DFT results

Formula & Case & Method & Remark & Fermi level position above the In$_{0.5}$Ga$_{0.5}$As VBM where the stable charge state changes between +1 and 0 [eV] \\
\hline
an As vacancy with added H near the interface of Al2O3 on As-terminated In0.5Ga0.5As(001) & 1.1 Å into the In0.5Ga0.5As from interface 1, the upper As-terminated (001) face of In0.5Ga0.5As against Al2O3 & TASK & one site in one model; one charge is only metastable; its depth differs with its charge; the same calculation in HSE06 missed its lab check & 0.90 \\